Q: What does DD-PBE0 on HSE06 geometries give for a Ru_Ti center in rutile (TiO2) (charge +3, spin 1/2, about Cs symmetry, nucleus: Ti with 6 O at 1.84 to 2.11 Å, 3.09 Å from the atom with the most spin, mean of 2 alike) (remark: not checked against measurements)?
A: The ⁴⁷Ti quadrupolar coupling constant is 14.6 MHz.